Q: What does hybrid DFT (HSE06) give for cubic Rb2PdF6 (space group Fm-3m, no. 225)?
A: The calculated E_gap is 4.53 eV.

Task: estimate the HSE06@PBE result for rhombohedral WSeTe (space group R3m, no. 160).
Answer: calculated E_gap 1.12 eV